First-principles data

With rev-vdW-DF2, we obtain for the sublimation 1/2 Fe2(StBu)2(NO)4(s) → FeC4H9N2O2S(g) (molecular crystal, space group C2/m, 1 formula unit per primitive cell) (remark: this method missed its lab check on differences between like compounds; this functional's sublimation energies depend on the pseudopotentials) a sublimation energy at 0 K without ZPE of 224.1 kJ mol⁻¹ and a ΔH_sub(298 K) of 217.7 kJ mol⁻¹. With ωB97M-V/SMD//B3LYP-D4, we obtain for the second intermediate in the aqueous oxidation of the Ge-Si bond of GeH3-SiH3 (a cluster model of SiGe) by H2O2 with F⁻ (3 further explicit waters, etchant at 1 mol/L, its parts already together, multistep oxidation; at this point: with the bond broken and nothing in its place) a partial charge on the central Ge from IAO population analysis of -0.37 e and an IAO atomic charge on the departing Si atom of 1.06 e.